Relaxed structures from a DFT study of interstitial H in amorphous Sn-Zn oxide (Sn:Zn = 2:1)

They can include metastable forms and reference structures, such as a clean host or a free molecule. Learned potentials proposed many of the starting structures, and made any amorphous part.

A periodic cell (HO95Sn38Zn19, charge -1), relaxed in r2SCAN:
153
Lattice="12.2339 0 0 0 12.2339 0 0 0 12.2339" pbc="T T T"
O 8.561 8.88 0.175
O 0.436 11.015 0.217
Zn 3.068 4.365 0.32
O 1.368 3.517 0.393
O 6.756 6.579 0.43
Sn 11.533 9.285 0.419
O 4.955 0.714 0.623
O 3.514 6.327 0.622
Sn 8.857 6.882 0.72
O 10.874 7.333 0.718
Sn 10.155 0.396 0.851
O 9.445 2.259 0.898
O 8.911 4.832 0.965
O 12.153 1.236 1.071
Sn 5.102 7.477 1.109
O 2.897 10.651 1.209
O 8.091 12.169 1.159
O 6.746 2.668 1.322
O 10.347 10.644 1.341
Zn 4.892 10.991 1.327
Sn 1.583 0.019 1.609
O 4.34 3.816 1.613
Zn 8.35 10.083 1.629
Sn 12.051 3.302 1.695
Sn 0.42 6.772 1.712
O 0.265 8.75 2.106
O 5.262 9.234 2.171
Sn 4.957 2.011 2.306
Sn 8.418 3.375 2.296
O 8.465 7.561 2.495
Zn 2.108 9.238 2.494
O 12.135 5.136 2.592
O 2.833 1.228 2.669
O 10.336 0.436 2.916
O 2.094 6.967 2.871
O 10.386 3.384 2.976
Zn 7.591 0.395 3.115
O 5.143 6.815 3.064
Zn 4.628 4.969 3.232
O 5.521 0.322 3.325
O 7.769 10.75 3.324
Zn 11.259 10.986 3.285
O 0.973 11.184 3.251
O 0.504 2.507 3.429
O 5.625 3.343 3.762
O 7.919 4.692 3.783
O 8.235 2.063 3.874
O 3.179 9.357 4.099
O 10.23 9.62 4.099
Sn 8.3 6.625 4.198
Sn 5.089 8.649 4.171
Sn 10.714 1.824 4.316
Zn 11.134 4.913 4.36
O 10.283 6.729 4.505
O 7.08 8.276 4.546
Sn 1.883 1.493 4.553
O 3.159 4.993 4.629
Sn 1.911 6.579 4.829
O 0.883 8.421 4.786
Sn 8.359 9.788 4.9
O 3.907 1.976 5.09
O 0.07 0.829 5.185
Sn 7.052 3.331 5.224
Sn 4.907 0.165 5.336
Sn 1.744 10.247 5.307
O 5.503 10.355 5.332
O 2.8 11.979 5.293
Sn 11.197 8.393 5.399
O 0.253 5.73 5.497
O 9.845 0.442 5.646
O 10.709 3.393 5.563
O 6.473 1.437 5.858
O 4.524 7.555 5.882
O 7.766 6.042 6.012
O 12.061 10.511 6.005
O 1.793 2.78 6.129
Sn 3.665 3.721 6.078
O 5.545 4.517 6.162
O 9.362 8.599 6.28
Zn 8.172 0.712 6.485
O 7.944 10.837 6.573
Sn 11.459 0.049 6.859
O 8.276 3.327 6.857
O 2.075 6.68 6.895
Sn 6.048 6.429 6.976
O 2.375 9.736 7.175
O 11.84 8.054 7.255
O 6.833 8.254 7.324
O 5.089 11.954 7.345
Sn 6.136 10.141 7.377
Sn 10.276 3.617 7.519
Sn 0.08 6.069 7.55
O 10.286 5.665 7.604
Zn 8.785 6.989 7.559
Sn 3.421 7.939 7.689
Zn 9.405 9.894 7.734
O 0.937 0.478 7.807
O 0.105 4.022 7.919
O 10.708 1.653 8.029
O 3.037 3.816 7.995
Sn 1.502 2.402 8.158
O 7.85 0.9 8.333
O 4.51 6.238 8.263
Zn 5.892 1.232 8.385
O 10.425 11.356 8.442
Zn 2.479 11.512 8.382
O 4.629 9.329 8.488
O 7.307 5.79 8.584
O 5.647 3.184 8.661
Zn 7.495 3.716 8.708
Zn 0.737 8.77 8.787
O 3.074 1.124 9.033
O 9.202 8.448 9.006
O 6.837 10.46 9.284
O 9.42 3.395 9.429
O 0.115 6.946 9.432
Sn 9.417 0.868 9.491
Sn 4.252 4.41 9.472
O 2.536 8.073 9.483
O 1.102 10.543 9.657
H 11.428 5.026 10.006
Zn 10.581 7.345 10.039
O 0.967 2.689 10.063
Zn 11.508 11.037 10.104
O 5.731 0.742 10.288
O 2.484 5.179 10.385
O 6.699 8.194 10.444
Sn 5.262 9.67 10.403
Sn 7 6.211 10.545
Sn 8.329 9.467 10.505
O 3.744 11.068 10.5
O 5.143 5.519 10.849
O 10.821 9.335 10.802
O 8.69 11.424 10.805
Sn 3.881 1.063 10.91
Sn 0.516 4.499 10.924
O 10.914 0.535 10.986
O 8.296 1.697 10.977
O 7.361 4.219 10.992
O 9.038 6.468 10.96
O 4.125 3.072 11.155
Sn 2.564 7.089 11.217
Zn 0.445 1.426 11.352
Sn 9.197 3.551 11.494
Sn 2.122 10.43 11.456
Sn 7.041 0.23 11.688
O 4.203 8.498 11.7
O 2.168 0.512 11.858
O 1.389 8.633 11.897
O 6.168 10.62 12.002
O 11.168 3.701 12.051
Zn 5.811 3.793 12.156
O 0.951 6.134 12.151

A periodic cell (HO95Sn38Zn19, charge -1), relaxed in HSE06:
153
Lattice="12.2339 0 0 0 12.2339 0 0 0 12.2339" pbc="T T T"
O 8.552 8.879 0.166
O 0.442 11.023 0.219
Zn 3.084 4.373 0.313
O 1.357 3.556 0.414
O 6.759 6.602 0.425
Sn 11.558 9.288 0.427
O 4.912 0.735 0.64
O 3.527 6.346 0.625
Sn 8.867 6.882 0.717
O 10.875 7.356 0.745
Sn 10.168 0.407 0.862
O 9.418 2.251 0.885
O 8.916 4.828 0.952
O 12.153 1.25 1.067
Sn 5.11 7.483 1.114
O 8.105 12.164 1.12
O 2.895 10.689 1.196
O 6.73 2.702 1.342
O 10.367 10.654 1.327
Zn 4.89 10.999 1.306
Sn 1.586 0.051 1.6
O 4.303 3.805 1.642
Zn 8.38 10.096 1.617
Sn 12.045 3.305 1.7
Sn 0.426 6.764 1.722
O 0.304 8.733 2.087
O 5.236 9.232 2.175
Sn 4.953 2.024 2.308
Sn 8.419 3.381 2.288
O 8.47 7.528 2.492
Zn 2.083 9.355 2.515
O 12.049 5.143 2.558
O 2.815 1.235 2.692
O 10.352 0.444 2.913
O 2.054 6.868 2.91
O 10.379 3.348 2.963
Zn 7.569 0.395 3.094
O 5.133 6.821 3.062
Zn 4.58 4.973 3.242
O 0.977 11.186 3.206
O 5.508 0.339 3.328
O 7.802 10.756 3.321
Zn 11.264 10.99 3.29
O 0.506 2.512 3.431
O 8.206 2.07 3.846
O 5.587 3.34 3.785
O 7.913 4.685 3.782
O 3.158 9.315 4.12
O 10.238 9.626 4.12
Sn 8.282 6.614 4.193
Sn 5.079 8.638 4.171
Sn 10.741 1.825 4.311
Zn 11.125 4.915 4.361
O 10.255 6.729 4.52
O 7.079 8.28 4.521
Sn 1.891 1.489 4.566
O 3.161 5.003 4.688
O 0.864 8.42 4.792
Sn 1.885 6.567 4.853
Sn 8.356 9.775 4.89
O 3.902 1.948 5.136
O 0.085 0.832 5.178
Sn 7.041 3.311 5.208
Sn 4.911 0.155 5.334
O 5.485 10.344 5.326
O 2.798 11.951 5.279
Sn 11.182 8.373 5.394
Sn 1.754 10.217 5.353
O 0.228 5.74 5.513
O 9.87 0.463 5.646
O 10.705 3.387 5.554
O 6.484 1.421 5.834
O 4.541 7.555 5.897
O 7.745 6.058 6.003
O 12.088 10.534 6.017
O 1.811 2.775 6.139
Sn 3.683 3.706 6.089
O 5.554 4.495 6.18
O 9.358 8.609 6.275
Zn 8.179 0.703 6.474
O 7.929 10.825 6.549
O 8.276 3.332 6.835
Sn 11.476 0.063 6.853
O 2.058 6.698 6.897
Sn 6.047 6.425 6.979
O 11.822 8.049 7.238
O 2.363 9.702 7.203
O 6.825 8.253 7.314
O 5.114 11.947 7.33
Sn 6.128 10.13 7.368
Sn 10.274 3.615 7.506
O 10.275 5.653 7.606
Sn 0.056 6.071 7.555
Zn 8.78 6.999 7.551
Sn 3.43 7.915 7.695
Zn 9.396 9.914 7.726
O 0.938 0.518 7.806
O 0.099 4.026 7.904
O 10.711 1.661 8.018
O 3.056 3.804 8.003
Sn 1.504 2.428 8.166
O 7.871 0.884 8.328
O 4.511 6.219 8.254
Zn 5.911 1.218 8.404
O 10.44 11.373 8.426
Zn 2.447 11.541 8.427
O 4.627 9.315 8.48
O 7.301 5.803 8.589
O 5.655 3.178 8.682
Zn 7.5 3.735 8.686
Zn 0.77 8.765 8.762
O 9.201 8.481 9.011
O 3.067 1.129 9.076
O 6.81 10.443 9.28
O 9.432 3.39 9.421
O 0.107 6.952 9.407
Sn 9.442 0.876 9.468
Sn 4.261 4.401 9.48
O 2.553 8.04 9.485
O 1.1 10.551 9.663
H 11.476 5.033 10.006
Zn 10.59 7.384 10.049
O 0.967 2.709 10.064
Zn 11.488 11.019 10.105
O 5.735 0.745 10.315
O 2.506 5.179 10.422
O 6.682 8.182 10.432
Sn 5.244 9.659 10.393
Sn 8.293 9.443 10.502
O 3.74 11.06 10.518
Sn 7.009 6.207 10.553
O 5.171 5.492 10.846
O 10.856 9.32 10.822
O 8.697 11.388 10.755
Sn 3.891 1.065 10.94
O 10.903 0.527 10.989
O 8.319 1.674 10.955
O 7.396 4.222 10.989
Sn 0.532 4.505 10.951
O 9.032 6.499 10.963
O 4.138 3.069 11.158
Sn 2.574 7.101 11.233
Zn 0.431 1.432 11.337
Sn 9.209 3.532 11.487
Sn 2.112 10.451 11.46
Sn 7.092 0.18 11.628
O 4.224 8.491 11.7
O 2.161 0.531 11.859
O 1.414 8.653 11.884
O 11.169 3.675 12.045
O 6.164 10.623 11.98
Zn 5.835 3.767 12.132
O 0.951 6.163 12.155

A periodic cell (HO95Sn38Zn19, charge -1), relaxed in r2SCAN:
153
Lattice="12.2339 0 0 0 12.2339 0 0 0 12.2339" pbc="T T T"
Zn 5.891 3.671 0.015
O 8.656 8.898 0.187
Sn 11.337 9.302 0.25
Zn 3.073 4.171 0.321
O 1.248 3.645 0.375
O 6.782 6.559 0.359
O 4.984 0.726 0.655
O 3.711 6.226 0.733
Sn 8.844 6.878 0.724
Sn 10.229 0.422 0.833
O 9.814 2.402 0.871
O 10.808 7.365 0.924
O 12.202 1.201 1.039
O 8.818 4.816 0.968
O 8.195 0.011 1.221
Sn 5.252 7.452 1.241
O 2.986 10.664 1.23
O 6.837 2.48 1.288
O 10.431 10.667 1.419
Zn 4.913 10.953 1.357
O 0.603 8.741 1.523
Sn 1.631 12.157 1.463
Sn 11.893 3.293 1.616
O 4.407 3.732 1.581
Sn 0.481 6.758 1.6
Zn 8.385 10.102 1.639
Sn 8.46 3.298 2.253
O 5.296 9.207 2.265
Sn 4.884 1.909 2.367
O 8.206 7.576 2.432
Zn 2.214 9.267 2.423
O 12.12 5.137 2.477
O 2.818 1.202 2.653
O 2.078 6.969 2.843
O 10.386 0.448 2.92
O 10.348 3.453 3.035
Zn 7.595 0.347 3.187
Zn 4.625 4.921 3.205
O 5.319 6.737 3.172
O 0.992 11.085 3.21
O 5.517 0.227 3.346
Zn 11.267 10.963 3.286
O 0.437 2.491 3.383
O 7.89 10.722 3.372
O 5.592 3.256 3.725
O 7.815 4.622 3.697
O 8.245 2.029 3.854
Sn 8.071 6.57 4.096
O 3.153 9.218 4.113
Sn 5.106 8.649 4.247
O 10.38 9.566 4.239
Sn 10.769 1.81 4.313
Zn 11.049 4.911 4.276
O 10.069 6.644 4.325
Sn 1.869 1.483 4.5
O 3.12 5 4.571
O 7.097 8.321 4.625
O 0.779 8.46 4.74
Sn 1.923 6.643 4.787
Sn 8.477 9.745 4.95
O 3.906 1.94 5.094
O 0.102 0.746 5.175
Sn 7.029 3.256 5.169
Sn 1.725 10.247 5.218
O 2.799 11.951 5.261
Sn 4.885 0.131 5.379
O 0.075 6.004 5.367
Sn 11.155 8.006 5.381
O 5.456 10.339 5.402
O 10.756 3.376 5.538
O 9.877 0.448 5.671
O 6.501 1.343 5.824
O 4.511 7.516 5.883
Sn 3.644 3.725 6.026
O 7.71 6.008 5.952
O 1.784 2.802 6.052
O 5.533 4.461 6.084
O 9.428 8.511 6.339
O 0.015 10.544 6.376
Zn 8.19 0.634 6.525
O 7.973 10.77 6.612
O 8.251 3.337 6.774
O 2.038 6.558 6.843
Sn 11.469 0.129 6.929
Sn 6.023 6.391 6.92
O 2.421 9.517 7.021
Sn 10.213 3.63 7.448
O 10.276 5.677 7.385
O 11.839 7.932 7.374
O 6.82 8.203 7.354
Sn 6.114 10.08 7.41
O 5.032 11.927 7.408
Sn 0.102 5.957 7.519
Zn 8.739 6.976 7.558
O 0.07 3.955 7.734
Sn 3.386 7.841 7.729
Zn 9.541 9.84 7.776
O 0.951 0.594 7.875
O 3.027 3.836 7.952
Zn 0.655 9.413 7.985
O 10.645 1.71 8.082
Sn 1.484 2.495 8.137
O 4.453 6.099 8.106
O 7.856 1.032 8.342
Zn 5.903 1.17 8.434
O 10.421 11.404 8.452
O 5.659 3.148 8.584
Zn 7.473 3.734 8.614
O 7.28 5.811 8.557
O 4.616 9.242 8.585
Zn 2.566 11.731 8.601
O 3.098 1.31 9.122
O 9.275 8.416 9.078
O 9.351 3.635 9.339
O 6.858 10.524 9.251
Sn 4.307 4.327 9.435
O 12.06 5.965 9.539
O 2.459 7.771 9.506
O 1.155 10.576 9.45
Sn 9.371 0.914 9.573
O 0.798 2.852 9.999
Zn 10.596 7.236 9.955
Zn 11.691 11.235 10.117
O 5.769 0.796 10.354
O 2.594 4.999 10.445
Sn 6.969 6.329 10.498
O 6.834 8.325 10.47
Sn 8.433 9.653 10.524
Sn 5.339 9.792 10.464
O 3.705 11.11 10.507
O 4.989 5.859 10.592
O 12.075 8.278 10.833
O 8.494 11.682 10.819
Sn 0.588 4.668 10.872
O 10.41 10.052 10.889
O 10.93 0.679 10.981
Sn 3.911 1.039 10.976
O 7.181 4.332 10.968
O 9.06 6.316 10.975
O 8.342 1.933 11.058
Sn 3.171 6.874 11.131
H 0.425 7.537 11.103
O 4.275 3.095 11.172
Zn 0.512 1.543 11.33
Sn 2.1 9.86 11.255
Sn 9.16 3.843 11.366
O 11.118 4.184 11.846
O 4.458 8.44 11.773
Sn 7.024 0.461 11.863
O 2.215 0.84 11.959
O 1.175 6.386 11.996
O 6.222 10.724 12.082
O 0.538 10.941 12.202

A periodic cell (HO95Sn38Zn19, charge -1), relaxed in HSE06:
153
Lattice="12.2339 0 0 0 12.2339 0 0 0 12.2339" pbc="T T T"
Zn 5.9 3.661 0.013
O 8.6 8.894 0.197
Zn 3.056 4.146 0.299
Sn 11.367 9.311 0.265
O 1.211 3.644 0.375
O 6.777 6.569 0.355
O 5.016 0.742 0.655
O 3.711 6.25 0.725
Sn 8.842 6.88 0.718
Sn 10.251 0.434 0.849
O 9.854 2.411 0.892
O 10.8 7.394 0.924
O 8.828 4.812 0.955
O 12.216 1.194 1.05
O 8.216 0.022 1.187
Sn 5.251 7.459 1.229
O 2.992 10.695 1.243
O 6.841 2.521 1.321
Zn 4.919 10.948 1.336
O 10.447 10.678 1.417
O 0.615 8.718 1.526
Sn 1.645 12.175 1.469
Sn 11.876 3.283 1.625
O 4.379 3.723 1.581
Sn 0.47 6.744 1.59
Zn 8.417 10.118 1.639
Sn 8.472 3.312 2.257
O 5.292 9.199 2.258
Sn 4.899 1.923 2.361
O 12.049 5.138 2.434
O 8.222 7.527 2.436
Zn 2.194 9.315 2.426
O 2.82 1.211 2.672
O 10.4 0.46 2.93
O 2.023 6.896 2.866
O 10.345 3.439 3.058
Zn 7.588 0.354 3.172
Zn 4.581 4.93 3.198
O 5.286 6.748 3.152
O 1 11.084 3.196
O 5.516 0.25 3.348
Zn 11.27 10.966 3.296
O 0.441 2.489 3.385
O 7.919 10.733 3.373
O 5.545 3.259 3.746
O 7.802 4.621 3.699
O 8.222 2.042 3.836
Sn 8.08 6.558 4.105
O 3.142 9.179 4.105
Sn 5.098 8.632 4.237
Sn 10.802 1.813 4.321
Zn 11.044 4.907 4.283
O 10.374 9.572 4.258
O 10.064 6.647 4.352
Sn 1.885 1.48 4.515
O 3.121 5.01 4.61
O 7.098 8.315 4.591
O 0.768 8.457 4.75
Sn 1.893 6.629 4.799
Sn 8.466 9.73 4.943
O 3.903 1.916 5.149
O 0.124 0.757 5.186
Sn 7.018 3.245 5.153
Sn 1.746 10.227 5.225
O 2.813 11.928 5.236
Sn 4.899 0.124 5.37
O 0.06 6.003 5.378
Sn 11.148 8.013 5.383
O 5.447 10.324 5.385
O 10.764 3.366 5.55
O 9.908 0.472 5.684
O 6.516 1.337 5.797
O 4.526 7.513 5.884
Sn 3.659 3.718 6.03
O 7.694 6.022 5.951
O 1.799 2.809 6.053
O 5.541 4.447 6.097
O 9.424 8.518 6.333
O 0.054 10.572 6.377
Zn 8.2 0.637 6.52
O 7.966 10.764 6.588
O 8.251 3.345 6.749
O 2.021 6.557 6.842
Sn 11.484 0.14 6.936
Sn 6.019 6.396 6.918
O 2.418 9.461 6.998
O 6.812 8.21 7.328
Sn 10.206 3.624 7.448
O 10.27 5.665 7.399
O 11.829 7.929 7.359
Sn 6.104 10.075 7.396
O 5.085 11.926 7.378
Sn 0.084 5.96 7.516
Zn 8.734 6.984 7.553
O 0.067 3.965 7.729
Sn 3.39 7.817 7.722
Zn 9.502 9.862 7.771
O 0.947 0.637 7.882
O 3.044 3.824 7.954
Zn 0.667 9.409 7.967
O 10.645 1.715 8.094
Sn 1.481 2.528 8.135
O 4.455 6.089 8.094
O 7.883 1.031 8.343
Zn 5.929 1.166 8.437
O 10.435 11.409 8.445
O 5.661 3.151 8.602
Zn 7.468 3.761 8.578
O 7.269 5.831 8.562
O 4.611 9.232 8.567
Zn 2.494 11.78 8.694
O 9.275 8.442 9.083
O 3.09 1.326 9.161
O 6.842 10.5 9.238
O 9.335 3.638 9.329
Sn 4.308 4.319 9.441
O 12.071 5.974 9.531
O 2.479 7.728 9.494
O 1.134 10.566 9.459
Sn 9.387 0.915 9.575
O 0.799 2.871 9.994
Zn 10.599 7.252 9.966
Zn 11.66 11.205 10.133
O 5.777 0.807 10.361
Sn 5.33 9.78 10.44
O 2.601 4.984 10.472
Sn 6.965 6.329 10.504
O 6.829 8.317 10.45
Sn 8.42 9.633 10.536
O 3.708 11.113 10.515
O 4.991 5.848 10.579
O 12.079 8.28 10.849
O 8.49 11.664 10.768
Sn 0.577 4.679 10.868
O 10.391 10.027 10.931
O 10.928 0.666 10.999
Sn 3.928 1.039 10.992
O 7.195 4.341 10.974
O 9.048 6.339 10.978
O 8.375 1.919 11.076
Sn 3.183 6.87 11.126
H 0.434 7.546 11.107
O 4.288 3.09 11.171
Zn 0.522 1.565 11.34
Sn 2.102 9.846 11.266
Sn 9.158 3.844 11.351
Sn 7.046 0.424 11.826
O 11.102 4.18 11.803
O 4.482 8.429 11.752
O 2.234 0.861 11.977
O 1.169 6.375 11.996
O 6.215 10.727 12.048
O 0.555 10.937 12.214
